Calculated properties

[r²SCAN+U] SrNiCoF6 (P-31c, no. 163), at 300 K: cubic-to-harmonic force ratio in percent at classical thermal displacements = 23, 4ph percentage of the scattering rate of heat-carrying modes = 11, percentage contribution of tunneling to thermal conductivity = 11
[DFT-r2SCAN] MoN2 (P-6m2, no. 187), at 300 K: cubic-to-harmonic force ratio in percent at classical thermal displacements = 10, 4ph percentage of the scattering rate of heat-carrying modes = 1, percentage contribution of tunneling to thermal conductivity = 0.00
[DFT-r2SCAN] InPO4 (I4_1/amd, no. 141), at 600 K: cubic-to-harmonic force ratio in percent at classical thermal displacements = 17, 4ph percentage of the scattering rate of heat-carrying modes = 13, percentage contribution of tunneling to thermal conductivity = 16
[r²SCAN+rVV10] K3AuSe2 (R-3c, no. 167), at 300 K: cubic-to-harmonic force ratio in percent at classical thermal displacements = 28, 4ph percentage of the scattering rate of heat-carrying modes = 9, percentage contribution of tunneling to thermal conductivity = 9